First-principles data

r²SCAN+rVV10 gives a freestanding (010)-oriented Hf0.5Zr0.5O2 thin film 6 cation layers thick, cut from the ferroelectric orthorhombic Pca2_1 phase ([001] polar axis, Hf and Zr on alternating atomic planes, HF adsorbed on both surfaces at 2 per 27 Å² each) (remark: not checked against measurements) an E_surf (mean of both faces, relative to the crystal and free HF at 0 K) of -0.86 J m⁻², an E − E_ref (ref.: bulk monoclinic P21/c with isolated HF at 0 K) of -199.8 meV per cation, a bulk energy of the parent phase with respect to monoclinic P21/c bulk of 38.7 meV per cation and an integral adsorption energy per HF, starting from the uncovered film (negative for exothermic uptake) of -2.540 eV.
rev-vdW-DF2//r²SCAN+rVV10 gives the reaction Mo(NtBu)2(NMe2)2 → Mo(NtBu)(NMe2)2* + NtBu* (Mo(NtBu)2(NMe2)2 = bis(tert-butylimido)bis(dimethylamido)molybdenum) at a full inhibitor layer of butanal (bound by butanal → C4H7O* + ½ H2; 4.0 per nm²), less one molecule per cell, on clean W(110) (supercell area of 1.48 nm²) (remark: not checked against measurements; a product has no bond to the surface, and might desorb) an energy change of reaction from isolated reactants to adsorbed products of 0.38 eV.
PBEsol (partly with r²SCAN force constants) + T-matrix and Boltzmann transport predicts that a W-on-Si substitution (W_Si) in β-CSi (defect charge +2, carrier-phonon scattering not included) (remark: the same calculation in r2SCAN missed its lab check on dopants that give free carriers; the defect's scattering is probably a little low; rough, as it's largely extrapolated to long waves; from a small supercell, whose images affect the defect strongly) has a lattice thermal conductivity at 300 K for a defect concentration of 1 × 10²¹ cm⁻³ of 39.9 W/m·K.
transition-state theory on RPBE//r²SCAN+rVV10 gives the reaction O-H* + SiMe3Cl → O-SiMe2Cl* + CH4 (first ligand exchange) on a-SiO2 with 4.1 OH/nm² (surface supercell of 1.45 nm²) (remark: r2SCAN+rVV10 missed its lab check on barriers; one patch of a glass that a learned potential made) a log10 of the reaction rate per free site in s⁻¹ from the gas at 1 Torr and 100 °C of -28.8, a log10 of the reaction rate per free site in s⁻¹ from the gas at 1 Torr and 200 °C of -22.7, a log10 of the reaction rate per free site in s⁻¹ from the gas at 1 Torr and 300 °C of -18.6 and a log10 of the reaction rate per free site in s⁻¹ from the gas at 1 Torr and 400 °C of -15.8.
ωB97X-D3(BJ) predicts that gaseous GeH2(iPr)⁺ (singlet, cation of: dihydrido(isopropyl)germanium) has a zero-point vibrational energy of 2.963 eV.
r²SCAN predicts that a free-standing 0.84 nm thick (111) film of PtAl (space group P213) (12 atomic layers, unlike faces with the top one Pt-terminated and cut 0.87 Å above the next Al layer, 300 K, current along [10-1], by projection on atomic spheres) has a G_layer/G_total (ballistic, layer 7 from the top, Pt) of 17.4 %, a G_layer/G_total (ballistic, layer 8 from the top, Al) of 0.9 %, a G_layer/G_total (ballistic, layer 9 from the top, Pt) of 7.4 %, a G_layer/G_total (ballistic, layer 10 from the top, Al) of 3.6 %, a G_layer/G_total (ballistic, layer 11 from the top, Pt) of 22.2 % and a G_layer/G_total (ballistic, layer 12 from the top, Al) of 2.3 %.
RPBE-D3//r²SCAN+rVV10 gives SiMe(OMe)3 adsorbed on hydroxylated α-Al2O3(0001), with 15.3 bridging OH per nm² (molecular adsorbate, areal density 0.73 nm⁻²) (remark: not checked against measurements) an E_ads (negative for stable adsorption) of -0.87 eV.
GGA-PBEsol gives Hf0.5Zr0.5O2 (polar orthorhombic, No. 29) doped with Ga on 6.25% of cation sites and F on 3.12% of anion sites (zero pressure, single Hf15Zr15Ga2O62F2 SQS realization, uniform (no nucleation or domain walls) switching through the tetragonal phase) (remark: not checked against measurements; the tetragonal structure is distorted) a ferroelectric switching barrier of 49.7 meV per formula unit, an E_reversed − E_initial (dopants fixed in place) of 22.8 meV per formula unit and a ½ΔP on switching, c-axis component of 46.9 μC cm⁻².
r²SCAN predicts that an oxygen vacancy near the a-Al2O3/β-Ga2O3(-201) interface (a-Al2O3 side, 5.4 Å from interface 2, site with 3 Al nearest neighbors) (remark: one site in one model; not converged with the cell's size; a lower structure may be missing; the same calculation in HSE06 missed its lab check) has an effective correlation energy U_eff at charge state +1 of -0.73 eV.
optB88-vdW//rev-vdW-DF2 predicts that the reaction 2 Ru(acac)3(g) + 21/2 [AlH(CH3)2]2(g) → Ru2Al3(s) + 4 AlH2(acac)(g) + 14 Al(CH3)3(g) + 2 Hacac(g) + 11/2 H2(g) (Hacac: acetylacetone (enol), acac: acetylacetonate) (remark: this method missed its lab check, putting depositions too far uphill) has a reaction energy (electronic) of -2.09 eV, a free energy change of the reaction at 200 °C, 1 bar of each gas of -12.54 eV, a free energy change of the reaction at 300 °C, 1 bar of each gas of -14.54 eV and a free energy change of the reaction at 400 °C, 1 bar of each gas of -16.54 eV.
ωB97M(2) with measured sublimation enthalpies predicts that the reaction Mo(CH2CHCH2)Cp(CO)2(g) + 18 N2O(g) → Mo(s) + 10 CO2(g) + 5 H2(g) + 18 N2(g) (remark: the same calculation in ωB97M-V missed its lab check) has a reaction enthalpy at 298 K of -54.30 eV.
r²SCAN+rVV10 gives SiH2I2 adsorbed on the clean p(2×2) Si0.5Ge0.5(100) surface with buckled dimers (molecular adsorbate, areal density 0.82 nm⁻²) (remark: one random arrangement of the alloy; at best metastable, as a reacted form is lower in r2SCAN+rVV10) a distortion energy of the surface on adsorption of 0.12 eV, an adsorbate deformation energy of 0.04 eV, an adsorbate-slab interaction energy, excluding deformation energies of -0.96 eV, a nonlocal dispersion contribution to the adsorption energy of -0.36 eV, a ΔZPE of adsorption of 0.00 eV and a maximum adsorbate vibrational wavenumber (harmonic approximation) of 2284 1/cm.